DFT results

Formula & Theory & Remark & ΔE of reaction with adsorbates at infinite separation [eV] \\
\hline
CH₃C(O)CC(CH₂)O* + O* → CH₃C(O)CC(CH)O* + OH* on Mo(110) & r²SCAN+rVV10//rev-vdW-DF2 & not checked against measurements & 0.80 \\
CH₃C(CH₃)CH₃* dissociation to CH₃C(CH₂)CH₃* + H* at the (0001) surface of ruthenium & RPBE//rev-vdW-DF2 & not checked against measurements & -0.71 \\